When NH2/NH3-terminated AlN(0001) (3:1, one ligand on every top Al) after HF adsorption at 4.0 nm⁻² (1.00 nm² cell) is calculated with r2SCAN+rVV10 (remark: the polar slab has an unscreened field), the avg. Bader partial charge, added H on 1 N is 0.39 e and the mean H-N bond distance for added H coordinated to 1 N is 1.023 Å.